* BaCaZn$_{2}$ (R3m, #160): PET-MAD-S 1.6 (machine-learned potential) formation energy -0.2 eV atom⁻¹
* CoFe (R-3m, #166): LDA (remark: doubtful: it includes the strain energy of another functional's geometry) formation energy 0.1 eV atom⁻¹
* InCu$_{2}$SnBi (C2/m, #12): HSE06 formation energy 0.1 eV atom⁻¹
* Li$_{2}$SnGeO$_{4}$ (Cm, #8): SCAN+rVV10 (remark: doubtful: it includes the strain energy of another functional's geometry) formation energy -1.9 eV atom⁻¹
* MgLa$_{3}$N (Pmmm, #47): r2SCAN formation energy -0.7 eV atom⁻¹
* Ta$_{2}$Au (C2/m, #12): PET-OMat-S (machine-learned potential) formation energy 0.0 eV atom⁻¹
* NbAgCu4 (F-43m): PBEsol formation energy 0.1 eV atom⁻¹
* Sr$_{2}$Mg$_{2}$SiGe (P2$_{1}$/m, #11): vdW-DF-cx (remark: doubtful: it includes the strain energy of another functional's geometry) formation energy -0.6 eV atom⁻¹
* In$_{3}$AlSb$_{2}$As$_{2}$ (P3m1, #156): LAK formation energy -0.4 eV atom⁻¹
* C$_{16}$H$_{22}$Br$_{6}$F$_{2}$P$_{2}$Sn (P-1, #2): SevenNet-l3i5+D3(BJ) (machine-learned potential) formation energy -0.3 eV atom⁻¹
* CuSbF$_{6}$ (R-3, #148): rev-vdW-DF2 formation energy -2.1 eV atom⁻¹
* TaRh$_{3}$Co$_{3}$Al (Amm2, #38): r2SCAN formation energy -0.2 eV atom⁻¹
* WTiPt2 (Cmmm): rSCAN formation energy -0.6 eV atom⁻¹
* Cu$_{2}$HgSnSTe$_{3}$ (Cm, #8): BEEF-vdW (remark: doubtful: it includes the strain energy of another functional's geometry) formation energy -0.1 eV atom⁻¹
* CdTiVO$_{4}$ (Cm, #8): r2SCAN formation energy -2.4 eV atom⁻¹
* NaCrS2 (P-3m1): PET-OMat-S (machine-learned potential) formation energy -1.0 eV atom⁻¹
* Li$_{2}$AlGaSe$_{4}$ (I-4, #82): r2SCAN formation energy -1.2 eV atom⁻¹
* ZrTeSe (P-3m1, #164): rVV10 formation energy -1.1 eV atom⁻¹
* La$_{5}$P$_{4}$Sb (R-3m, #166): PBEsol formation energy -1.5 eV atom⁻¹
* MnNi$_{3}$Co (I4mm, #107): r2SCAN formation energy -0.1 eV atom⁻¹
* Ti3Ru (Fm-3m): PBEsol formation energy -0.3 eV atom⁻¹
* InGa$_{2}$ (I4/mmm, #139): SCAN (remark: doubtful: it includes the strain energy of another functional's geometry) formation energy 0.1 eV atom⁻¹
* WMo$_{2}$CrC$_{4}$ (Cm, #8): optB88-vdW (remark: doubtful: it includes the strain energy of another functional's geometry) formation energy -0.2 eV atom⁻¹
* MgSc2SnO6 (R3): PBEsol formation energy -2.9 eV atom⁻¹
* PuGa (I4/mmm, #139): r2SCAN formation energy -0.6 eV atom⁻¹
* C$_{10}$H$_{8}$Br$_{2}$F$_{2}$Sb$_{2}$Pd (P-1, #2): rVV10 formation energy -0.1 eV atom⁻¹
* CsVCl$_{6}$ (F-43m, #216): r2SCAN formation energy -1.5 eV atom⁻¹
* Nb2TaAl (P4/mmm): WC formation energy -0.2 eV atom⁻¹
* Hf$_{2}$ZrPd$_{4}$Ge$_{2}$Si$_{2}$ (Immm, #71): PBEsol formation energy -0.9 eV atom⁻¹
* Pu3Sn (P4mm): PET-OMat-S (machine-learned potential) (remark: doubtful) formation energy -0.4 eV atom⁻¹
* Zr$_{2}$CoNiSb$_{2}$ (P-4m2, #115): r2SCAN+rVV10 formation energy -0.7 eV atom⁻¹
* HfZr$_{2}$Se$_{6}$ (P-3m1, #164): LAK (remark: doubtful: it includes the strain energy of another functional's geometry) formation energy -1.1 eV atom⁻¹